{"compound": "amorphous SiO₂ with 4.1 OH/nm²", "system": "reaction O-H* + GaMe3 → O-GaMe2* + CH4 (GaMe3 = trimethylgallium) at a full inhibitor layer of (dimethylamino)trimethylsilane (bound by SiMe3(NMe2) + H* → SiC3H9* + C2H7N; 2.8 per nm²), 1.45 nm² cell", "method": "r²SCAN+rVV10", "remark": "one patch of a glass that a learned potential made; the slab has a lower form", "Bader charge of the reacting O atom at the transition state [e]": -1.51, "Bader charge of the reacting H atom at the transition state [e]": 0.44, "Bader charge of the reacting Ga atom at the transition state [e]": 1.42, "Bader charge of the reacting C atom at the transition state [e]": -0.49}
{"compound": "amorphous HfO₂ with 6.7 OH/nm²", "system": "reaction Hf(NMe2)4 → HfC8H24N4(H)* (in which the surface's O-H bond parts, with what it took from the surface in brackets; Hf(NMe2)4 = tetrakis(dimethylamido)hafnium) at a full inhibitor layer of benzotriazole (bound by benzotriazole + OH* → C6H4N3* + H2O; 4.2 per nm²), 1.19 nm² cell", "method": "r²SCAN+rVV10", "remark": "one patch of a glass that a learned potential made; the inhibitors move aside, over an unknown barrier", "Bader charge of the reacting O atom at the transition state [e]": -1.33, "Bader charge of the reacting H atom at the transition state [e]": 0.60, "Bader charge of the reacting N atom at the transition state [e]": -1.23}